r2SCAN on HSE06 geometries gives La on Hf's site next to Ti on Hf's site in HfZrO4 in Pc (polar orthorhombic phase, Hf and Zr in alternate (001) planes, charge 0, spin 1/2, about C1 symmetry, nucleus: Ti with 7 O at 1.86 to 2.40 Å, part of the defect, 2.16 Å from the atom with the most spin) (remark: transition-metal guests' couplings missed their lab check; a lower, rearranged state exists; the orbital term is left out, and may be large; in a test radical the isotropic part was over 25% off the all-electron value) an A_dip(⁴⁷Ti) (A∥ = A_iso + 2A_dip) of 0.18 MHz.
r2SCAN on HSE06 geometries predicts that the N–N complex (N_O–N_O) in anatase titanium dioxide (charge +1, spin 1/2, about Cs symmetry, nucleus: Ti with 4 O at 1.84 to 1.93 Å and 2 N at 1.90 to 2.23 Å, 2.23 Å from the atom with the most spin) (remark: hardly checked against measurements for such a metal; this charge is never the stable one; the orbital term is left out, and may be large; in a test radical the isotropic part was over 25% off the all-electron value) has an A_dip(⁴⁷Ti) (A∥ = A_iso + 2A_dip) of 0.48 MHz.